Calculated properties

TASK on r2SCAN+rVV10 geometries run on a shorted capacitor of polar (Pca21) Hf0.5Zr0.5O2 (001) between N-ended ZrN(111) electrodes, 8 cation planes thick, ordered alloy, rock-salt ZrN strained to fit the film, abrupt single-domain model, polarization counted from cubic fluorite (remark: the same calculation in HSE06 missed its lab check; the electrode is strained by up to 6.7%; an electrode reconstructed) finished: electron barrier height for polarization directed away from the interface = 0.86 eV, electron SBH at the interface on the head side of the polarization vector = 1.37 eV, hole Schottky barrier height with polarization pointing away from the interface = 4.50 eV, hole Schottky barrier height with polarization pointing toward the interface = 4.00 eV
binary-encounter-Bethe (BEB) theory on G0W0 levels//ωB97X-D3(BJ) run on gaseous Mo(NtBu)(NMe2), name: (tert-butylimido)(dimethylamido)molybdenum (remark: not checked against measurements) finished: Maxwellian electron-impact ionization rate coefficient at T_e = 2 eV = 1.6e-15 m³/s, Maxwellian electron-impact ionization rate coefficient at T_e = 3 eV = 9.6e-15 m³/s, Maxwellian electron-impact ionization rate coefficient at T_e = 5 eV = 5e-14 m³/s, Maxwellian electron-impact ionization rate coefficient at T_e = 10 eV = 2.3e-13 m³/s
HSE06 on r2SCAN geometries run on amorphous indium gallium oxide with an atomic In:Ga ratio of 1:2, O atom (bonded to 1 In and 2 Ga; 2.94 Å from the defect) at an O vacancy with two H 3.5 and 4.1 Å away (charge 0; as two H on metals; the missing O was bonded to 1 In and 2 Ga; the metals nearest to the vacant site are Ga at 2.0 Å, In at 2.0 Å, Ga at 2.3 Å, In at 3.0 Å and In at 3.5 Å) (remark: such values missed their lab check; a learned potential made the glass) finished: ¹⁷O NMR quadrupolar coupling parameter C_Q = 5.87 MHz
PBEsol at r2SCAN's lattice run on wurtzite gallium(III) nitride, P–As complex (P(N)–As(N)), charge 0, C1 symmetry, local vibrational mode: the 3rd highest of 3, mainly a stretch of Ga-P, in a phonon gap (remark: its lab check passed, but had no case like this) finished: harmonic wavenumber ν̃ = 460 cm-1
HSE06 on r2SCAN geometries run on amorphous In-Ga-Zn-O (In:Ga:Zn = 1:2:1), Ga atom (bonded to 4 O at 1.79 to 1.90 Å), defect-free, quenched sample 8 (remark: such values missed their lab check; a learned potential made the glass) finished: ⁷¹Ga quadrupolar coupling constant C_Q = 11.8 MHz
r2SCAN+rVV10 run on Si(100)-(2×1), with one H on each dimer atom, reaction Si-H* + Sb(NMe2)3 → Si-Sb(NMe2)2* + HNMe2 (ligand exchange on a hydrogen-ended surface), 1.18 nm² cell (remark: not checked against measurements) finished: adsorption energy of the reactant before it reacts (negative values mean binding) = -0.61 eV, ΔE_rxn from the separated reactants to the separated products = -0.67 eV, ΔE_rxn from the separated reactants to the adsorbed products, prior to desorption = -0.56 eV
optB88-vdW//rev-vdW-DF2 run on atomic H adsorbed on Si-terminated tetragonal WSi2(112) precovered with 4.8 F per nm², 1.24 nm² cell (remark: the same calculation in rev-vdW-DF2 missed its lab check on clean surfaces) finished: formation energy E_f with respect to gaseous H2 = -0.27 eV, shift in adsorption energy vs. the clean surface (positive if weaker) = 0.31 eV
HSE06 on r2SCAN geometries run on amorphous Ga-Zn oxide (Ga:Zn = 1:1), O atom (bonded to 3 Ga and 1 Zn; to 2 Ga and 1 Zn without the defect; 2.92 Å from the defect) at an O vacancy (charge +2; the missing O was bonded to 2 Ga and 1 Zn; nearest metals Zn at 2.0 Å, Ga at 2.2 Å, Ga at 2.9 Å, Zn at 3.3 Å and Ga at 3.5 Å) (remark: such values missed their lab check; a learned potential made the glass) finished: ¹⁷O NMR quadrupolar coupling parameter C_Q = 2.60 MHz